Computed values

| Formula | Case | Theory | Remark | Result |
|---|---|---|---|---|
| pristine (001) facet of C54-type TiSi2 | C atom (bonded to H, O and 2 C) of intact adsorbed AlMe2(OiPr), 0.64 nm⁻² coverage | r²SCAN ΔSCF on r²SCAN+rVV10 geometries | its lab check passed, but had no case like this; the thin slab distorts; the surface is metastable, as it has a lower form; a bond of the surface opens | core-level C 1s binding energy (from the Fermi level, calibrated to one measured line) 286.96 eV |
| Mo (110), bare | full inhibitor layer of C6H6 (bound by C6H6 → C6H5* + ½ H2), inhibitor coverage 2.6 nm⁻² (molecules), 1.54 nm² cell | RPBE//r²SCAN+rVV10 | r2SCAN+rVV10 missed its lab check on layers' densities and losses | mean reaction energy per molecule 0.04 eV; reaction energy of putting back the most weakly held molecule 0.31 eV |
| otherwise H-covered 4H-SiC(000-1) with bilayer steps | reaction Si2H6(g) → SiH3* + SiH3* (dissociative adsorption; SiH3 goes to the C atom and SiH3 to the Si atom) at an atom of a step's edge and a top atom bonded to it (bare Si and bare C), 2.62 nm² cell | r²SCAN+rVV10 | - | Si-C distance at the transition state (a bond that the reaction forms) 2.11 Å; Si-Si distance at the transition state (a bond that the reaction forms) 2.78 Å; Si-Si distance at the transition state (a bond that the reaction breaks) 2.43 Å; lower bound on the transition state's imaginary frequency 207 cm-1 |
| bare Ru(0001) | HfCl4 adsorbed on a full inhibitor layer of pivalic acid (bound by tBuCOOH → C5H9O2* + ½ H2; 3.8 per nm²), 1.57 nm² cell | transition-state theory on optB88-vdW//r²SCAN+rVV10 | not checked against measurements; with estimated vibrations | Arrhenius activation energy of molecular desorption (250 °C) 0.57 eV; log10 of the rate constant of molecular desorption in s⁻¹ (150 °C) 9.7; log10 of the rate constant of molecular desorption in s⁻¹ (250 °C) 11.0; log10 of the rate constant of molecular desorption in s⁻¹ (350 °C) 11.9 |